Compound	System	Functional	Remark	Kinetic energy fraction of the mode localized on a Na neighbor at 2.65 Å from the defect S	Mode kinetic energy fraction on O at 1.63 Å from the defect S atom (higher value of 2 such neighbors)	Mode kinetic energy fraction on O at 1.63 Å from the defect S atom (lower value of 2 such neighbors)	Proportion of the vibrational mode's kinetic energy localised on the sulfur of the defect
ZnO	sulfur–sodium defect pair (SO–NaZn), charge +3, C1 but nearly Cs symmetry, local vibrational mode: the 6th highest of 6 found about its light atoms, mostly of atoms other than the defect's S, in a phonon gap	DFT-r2SCAN	further local modes may be missing	0.41	0.21	0.14	0.08